Calculated properties

Calculations on the lithium-zinc pair (Li<sub>Ga</sub>–Zn<sub>Ga</sub>) in monoclinic gallium oxide (charge 0, spin 1/2, on the Ga site with 4 O at a mean 1.84 Å and the Ga site with 4 O at a mean 1.84 Å, about C1 symmetry, nucleus: Zn with 4 O at 1.87 to 2.13 Å, part of the defect, 3.2 Å from the atom with the most spin) with hybrid DFT (HSE06) yield a C<sub>Q</sub>(⁶⁷Zn) of 36.1 MHz, an electric field gradient asymmetry parameter of 0.71, a N↑ − N↓ in the atom's Voronoi cell of 0.000 electrons, a l = 0 projected spin population in the atom's PAW sphere of -0.002 electrons, a PAW-sphere p spin population of the atom of -0.002 electrons and a d-projected spin magnetization within the atom's PAW sphere of 0.004 electrons.
Calculations on Zn on Ga's site next to a vacancy of P in zinc-blende GaP (F-43m) (charge +1, spin 1/2, about C3v symmetry, nucleus: Zn with 3 P at 2.30 Å, part of the defect, 4.32 Å from the atom with the most spin) with PBEsol on HSE06 geometries (remark: this charge is never the stable one) yield a C<sub>Q</sub>(⁶⁷Zn) of 57.9 MHz and a N↑ − N↓ in the atom's Voronoi cell of 0.050 electrons.